Zr2Si on Si(110), with segregated Se was studied in r²SCAN, where its interface energy equals 0.47 J m⁻². Pd3Pb on GaN(10-10) was studied in r²SCAN, where its interface energy equals 1.81 J m⁻².